formula & symmetry & method & result \\
\hline
CaLaPd2Al4 & Amm2 & r²SCAN & interband imaginary permittivity ε″ at 0.5 eV 75; interband imaginary permittivity ε″ at 0.75 eV 38; interband imaginary permittivity ε″ at 1 eV 26; interband imaginary permittivity ε″ at 1.25 eV 22; interband imaginary permittivity ε″ at 1.5 eV 17; interband imaginary permittivity ε″ at 2 eV 17 \\
NbV3Mo2 & P4/mmm & r²SCAN & interband imaginary permittivity ε″ at 0.5 eV 103; interband imaginary permittivity ε″ at 0.75 eV 62; interband imaginary permittivity ε″ at 1 eV 33; interband imaginary permittivity ε″ at 1.25 eV 28; interband imaginary permittivity ε″ at 1.5 eV 29; interband imaginary permittivity ε″ at 2 eV 29 \\
CoPt & I41/amd & r²SCAN & interband imaginary permittivity ε″ at 3 eV 15; interband imaginary permittivity ε″ at 5 eV 5.9 \\
Ti3Al5 & I4/mmm & r²SCAN & interband imaginary permittivity ε″ at 0.5 eV 39; interband imaginary permittivity ε″ at 0.75 eV 26; interband imaginary permittivity ε″ at 1 eV 26; interband imaginary permittivity ε″ at 1.25 eV 32; interband imaginary permittivity ε″ at 1.5 eV 34; interband imaginary permittivity ε″ at 2 eV 23 \\
Sr2Ir5B4 & Fmmm & r²SCAN & interband imaginary permittivity ε″ at 0.5 eV 21; interband imaginary permittivity ε″ at 0.75 eV 11; interband imaginary permittivity ε″ at 1 eV 15; interband imaginary permittivity ε″ at 1.25 eV 17; interband imaginary permittivity ε″ at 1.5 eV 18; interband imaginary permittivity ε″ at 2 eV 19 \\
La2PdAu3Ga4 & P-4m2 & r²SCAN & interband imaginary permittivity ε″ at 0.5 eV 97; interband imaginary permittivity ε″ at 0.75 eV 51; interband imaginary permittivity ε″ at 1 eV 39; interband imaginary permittivity ε″ at 1.25 eV 24; interband imaginary permittivity ε″ at 1.5 eV 20; interband imaginary permittivity ε″ at 2 eV 17 \\
HfPd9Sb2 & P4/mmm & r²SCAN & interband imaginary permittivity ε″ at 0.5 eV 38; interband imaginary permittivity ε″ at 0.75 eV 48; interband imaginary permittivity ε″ at 1 eV 40; interband imaginary permittivity ε″ at 1.25 eV 32; interband imaginary permittivity ε″ at 1.5 eV 24; interband imaginary permittivity ε″ at 2 eV 31 \\
CaRh2Zn4 & P42/mnm & r²SCAN & interband imaginary permittivity ε″ at 0.5 eV 50; interband imaginary permittivity ε″ at 0.75 eV 38; interband imaginary permittivity ε″ at 1 eV 32; interband imaginary permittivity ε″ at 1.25 eV 26; interband imaginary permittivity ε″ at 1.5 eV 23; interband imaginary permittivity ε″ at 2 eV 15 \\
NbRu2Pt & P4/mmm & r²SCAN & interband imaginary permittivity ε″ at 0.5 eV 60; interband imaginary permittivity ε″ at 0.75 eV 47; interband imaginary permittivity ε″ at 1 eV 34; interband imaginary permittivity ε″ at 1.25 eV 32; interband imaginary permittivity ε″ at 1.5 eV 37; interband imaginary permittivity ε″ at 2 eV 46 \\
LaAu2Ga2 & I4/mmm & r²SCAN & interband imaginary permittivity ε″ at 3 eV 10; interband imaginary permittivity ε″ at 5 eV 6.1 \\
Ni8Ru & I4/mmm & r²SCAN & interband imaginary permittivity ε″ at 3 eV 13; interband imaginary permittivity ε″ at 5 eV 4.7 \\
GeAsTe2 & Pmmm & r2SCAN+rVV10 & interband imaginary permittivity ε″ at 3 eV 6.7; interband imaginary permittivity ε″ at 5 eV 0.94 \\
Mg3Pd2Pt2 & C2/m & r²SCAN & interband imaginary permittivity ε″ at 3 eV 8.7; interband imaginary permittivity ε″ at 5 eV 5.5 \\
VMnFe2 & F-43m & r²SCAN & interband imaginary permittivity ε″ at 3 eV 19; interband imaginary permittivity ε″ at 5 eV 7.8 \\
LaRh3Ga2 & P6/mmm & r²SCAN & interband imaginary permittivity ε″ at 0.5 eV 28; interband imaginary permittivity ε″ at 0.75 eV 39; interband imaginary permittivity ε″ at 1 eV 44; interband imaginary permittivity ε″ at 1.25 eV 30; interband imaginary permittivity ε″ at 1.5 eV 18; interband imaginary permittivity ε″ at 2 eV 17 \\
BiPt3O8 & P63mc & r²SCAN & interband imaginary permittivity ε″ at 3 eV 3.4; interband imaginary permittivity ε″ at 5 eV 8.7 \\